compound	symmetry	functional	remark	result
Sr4FeNbO8	Cmmm	r²SCAN+U	-	percentage change in lattice constant a for a volume change of 1% 0.35; Δb/b (%) per 1% ΔV/V 0.29; percent change in lattice parameter c per 1% change in volume 0.36
BaCaSi	Pnma	DFT-r2SCAN	-	percentage change in lattice constant a for a volume change of 1% 0.32; Δb/b (%) per 1% ΔV/V 0.30; percent change in lattice parameter c per 1% change in volume 0.38
Mn2VO6	P4_2/mnm	r²SCAN+U	-	percentage change in lattice constant a for a volume change of 1% 0.40; percent change in lattice parameter c per 1% change in volume 0.20
InSbS3	Pnma	r²SCAN+rVV10	-	percentage change in lattice constant a for a volume change of 1% 0.30; Δb/b (%) per 1% ΔV/V 0.14; percent change in lattice parameter c per 1% change in volume 0.56
β-AgBiSe2	-	DFT-r2SCAN	-	percentage change in lattice constant a for a volume change of 1% 0.27; percent change in lattice parameter c per 1% change in volume 0.46
La2SiO4Te	Pbcm	DFT-r2SCAN	-	percentage change in lattice constant a for a volume change of 1% 0.23; Δb/b (%) per 1% ΔV/V 0.41; percent change in lattice parameter c per 1% change in volume 0.36
ZrGe	Pnma	DFT-r2SCAN	-	percentage change in lattice constant a for a volume change of 1% 0.34; Δb/b (%) per 1% ΔV/V 0.36; percent change in lattice parameter c per 1% change in volume 0.30
wurtz-stannite Li2CdSiS4	-	DFT-r2SCAN	-	percentage change in lattice constant a for a volume change of 1% 0.24; Δb/b (%) per 1% ΔV/V 0.45; percent change in lattice parameter c per 1% change in volume 0.31
Sr3CoIrO6	C2/c	r²SCAN+U	-	percentage change in lattice constant a for a volume change of 1% 0.35; Δb/b (%) per 1% ΔV/V 0.35; percent change in lattice parameter c per 1% change in volume 0.30
Mg3IrO6	R-3	DFT-r2SCAN	-	percentage change in lattice constant a for a volume change of 1% 0.30; percent change in lattice parameter c per 1% change in volume 0.40
tetragonal BiOCl	-	r²SCAN+rVV10	-	percentage change in lattice constant a for a volume change of 1% 0.10; percent change in lattice parameter c per 1% change in volume 0.80
C49 HfGe2	-	DFT-r2SCAN	-	percentage change in lattice constant a for a volume change of 1% 0.30; Δb/b (%) per 1% ΔV/V 0.43; percent change in lattice parameter c per 1% change in volume 0.27
NiPt3	I4/mmm	DFT-r2SCAN	In frozen waves, with the same functional and other k-points, the mode nearest to the one at 110 cm⁻¹ lies at 100, so that frequency is doubtful	percentage change in lattice constant a for a volume change of 1% 0.35; percent change in lattice parameter c per 1% change in volume 0.31
LaRh(BO3)2	R-3	DFT-r2SCAN	-	percentage change in lattice constant a for a volume change of 1% 0.18; percent change in lattice parameter c per 1% change in volume 0.63
TiS3	Cmcm	r²SCAN+rVV10	-	percentage change in lattice constant a for a volume change of 1% 0.26; Δb/b (%) per 1% ΔV/V 0.63; percent change in lattice parameter c per 1% change in volume 0.12
SrSnS3	Pnma	DFT-r2SCAN	-	percentage change in lattice constant a for a volume change of 1% 0.51; Δb/b (%) per 1% ΔV/V 0.24; percent change in lattice parameter c per 1% change in volume 0.25
V5Al2C3	R-3m	DFT-r2SCAN	-	percentage change in lattice constant a for a volume change of 1% 0.34; percent change in lattice parameter c per 1% change in volume 0.33
TaWO5	C2/c	r²SCAN+U	-	percentage change in lattice constant a for a volume change of 1% 0.36; Δb/b (%) per 1% ΔV/V 0.19; percent change in lattice parameter c per 1% change in volume 0.57
AuCd-type MoPt	-	DFT-r2SCAN	-	percentage change in lattice constant a for a volume change of 1% 0.31; Δb/b (%) per 1% ΔV/V 0.33; percent change in lattice parameter c per 1% change in volume 0.36
Sc2MoO6	P4_2/mnm	DFT-r2SCAN	-	percentage change in lattice constant a for a volume change of 1% 0.39; percent change in lattice parameter c per 1% change in volume 0.22
Zr5Ni4Al	P4/m	DFT-r2SCAN	-	percentage change in lattice constant a for a volume change of 1% 0.31; percent change in lattice parameter c per 1% change in volume 0.38
4H-SnS2	P63mc	r²SCAN+rVV10	-	percentage change in lattice constant a for a volume change of 1% 0.09; percent change in lattice parameter c per 1% change in volume 0.82
BaCa2ZnS4	Cmcm	DFT-r2SCAN	-	percentage change in lattice constant a for a volume change of 1% 0.29; Δb/b (%) per 1% ΔV/V 0.31; percent change in lattice parameter c per 1% change in volume 0.40
VOF3	P2_1/c	r²SCAN+rVV10	-	percentage change in lattice constant a for a volume change of 1% 0.38; Δb/b (%) per 1% ΔV/V 0.49; percent change in lattice parameter c per 1% change in volume 0.13
CuGeO3	R-3	DFT-r2SCAN	-	percentage change in lattice constant a for a volume change of 1% 0.32; percent change in lattice parameter c per 1% change in volume 0.35
RuPS	P2_1/c	DFT-r2SCAN	-	percentage change in lattice constant a for a volume change of 1% 0.35; Δb/b (%) per 1% ΔV/V 0.30; percent change in lattice parameter c per 1% change in volume 0.33
InAlN2	Pmc2_1	DFT-r2SCAN	-	percentage change in lattice constant a for a volume change of 1% 0.36; Δb/b (%) per 1% ΔV/V 0.32; percent change in lattice parameter c per 1% change in volume 0.31
KAuF4	I4/mcm	DFT-r2SCAN	-	percentage change in lattice constant a for a volume change of 1% 0.44; percent change in lattice parameter c per 1% change in volume 0.12
Co3GeSi2	P6/mmm	DFT-r2SCAN	-	percentage change in lattice constant a for a volume change of 1% 0.33; percent change in lattice parameter c per 1% change in volume 0.33
LaTiGe3	P6_3/mmc	DFT-r2SCAN	-	percentage change in lattice constant a for a volume change of 1% 0.29; percent change in lattice parameter c per 1% change in volume 0.42
MnCl2·2H2O	C2/m	r²SCAN+U+rVV10	-	percentage change in lattice constant a for a volume change of 1% 0.51; Δb/b (%) per 1% ΔV/V 0.30; percent change in lattice parameter c per 1% change in volume 0.27
MnSeO4	Pnma	r²SCAN+U	-	percentage change in lattice constant a for a volume change of 1% 0.07; Δb/b (%) per 1% ΔV/V 0.46; percent change in lattice parameter c per 1% change in volume 0.47